Calculated properties

* PbFe$_{2}$SrO$_{6}$ in P4/mmm, #123: r2SCAN calculated bandgap 0.00 eV
* TiTa$_{5}$C$_{2}$N$_{4}$ in Cm, #8: PET-OMat-S (machine-learned potential) ΔE$_{f}$ -0.94 eV per atom
* Ti5Al2C3 in R-3m: PBE average volume per atom 13.3 Å³ per atom
* HfAl$_{2}$CdO$_{6}$ in P$\bar{3}$m1, #164, biaxially strained by -1.5% in the (0001) plane: PBE static dielectric constant ε$_{0}$ 14.2